DFT results

PBEsol run on PdNiAg2 in Pmmm, spins alternating (100) planes (remark: doubtful: it includes the strain energy of another functional's geometry) finished: ΔE relative to the ferromagnetic (FM) start = -4.57 meV per Ni atom
LDA run on Pd3Ni4 in R3m, spins alternating (11-20) planes (remark: doubtful: it includes the strain energy of another functional's geometry) finished: ΔE relative to the ferromagnetic (FM) start = 59.37 meV per Ni atom
LDA run on L10 NiPt, no spin (remark: doubtful: it includes the strain energy of another functional's geometry) finished: ΔE relative to the ferromagnetic (FM) start = -6.64 meV per Ni atom
LDA run on Ni3Au4 in Cm, spins alternating (010) planes (remark: doubtful: it includes the strain energy of another functional's geometry) finished: ΔE relative to the ferromagnetic (FM) start = 3.03 meV per Ni atom
rSCAN run on Ni in Fm-3m, no spin (remark: doubtful: it includes the strain energy of another functional's geometry) finished: ΔE relative to the ferromagnetic (FM) start = 120.6 meV per Ni atom
r2SCAN run on Cs2Ni2Cl3I3 in Cm, no spin (remark: doubtful: it includes the strain energy of another functional's geometry) finished: ΔE relative to the ferromagnetic (FM) start = 1120 meV per Ni atom
PBEsol+U run on Ni2SiO4 in Fd-3m, no spin (remark: doubtful: it includes the strain energy of another functional's geometry) finished: ΔE relative to the ferromagnetic (FM) start = 2169 meV per Ni atom
AM05 run on SrMgNi4O8 in I-4m2, no spin (remark: doubtful: it includes the strain energy of another functional's geometry) finished: ΔE relative to the ferromagnetic (FM) start = 38.41 meV per Ni atom
PBE+U run on CdNi2O4 in Fd-3m, no spin (remark: doubtful: it includes the strain energy of another functional's geometry) finished: ΔE relative to the ferromagnetic (FM) start = 926.7 meV per Ni atom